We ran HSE06 on r²SCAN geometries on an O atom (bonded to 1 In, 1 Ga and 1 Zn at 1.88 to 2.11 Å) in non-crystalline InGaZnO₄ formed by cooling at 3 kelvin per picosecond (defect-free, melt-quenched sample 5) (remark: such values missed their lab check; a learned potential made the glass) and found that its quadrupole coupling C_Q of ¹⁷O is 3.61 MHz.